Computed values

We ran r²SCAN+U on Mn$_{3}$V$_{2}$O$_{8}$ (211) in P4$_{3}$32 (remark: may be polar) and found that its surface energy is 1.08 J/m². We ran r2SCAN on Tb$_{6}$InSi$_{2}$ (110) in Immm and found that its surface energy is 1.16 J/m². We ran r2SCAN on Hf$_{2}$TiAl (001) in I4/mmm and found that its surface energy is 1.88 J/m². When the (13-2) surface of Rb2Hf5TaN9 in Cm is calculated with r2SCAN, the surface energy is 1.20 J/m². When the (100) surface of CaPd2Ga2 in P4/nmm is calculated with r2SCAN, the surface energy is 1.09 J/m². We ran r²SCAN+rVV10 on rock-salt LaAs (100) and found that its surface energy is 0.77 J/m². When Y$_{4}$Mg$_{3}$Si$_{2}$ (111) in Amm2 is calculated with r2SCAN, the surface energy is 0.92 J/m². When Gd$_{2}$Zr$_{2}$O$_{7}$ pyrochlore (331) is calculated with r2SCAN, the surface energy is 1.23 J/m².